When a Zn_Al-V_Al pair in wurtzite AlN (P63mc) (charge -1, spin 3/2, about Cs symmetry, nucleus: Al with 4 N at 1.87 to 1.89 Å, 3.75 Å from the atom with the most spin, mean of 2 alike) is calculated with PBEsol on HSE06 geometries (remark: the isotropic part lacks core polarization), the isotropic hyperfine parameter a for ²⁷Al is -7.13 MHz and the ²⁷Al dipolar hyperfine coupling b (A_∥ = a_iso + 2b) is 0.33 MHz.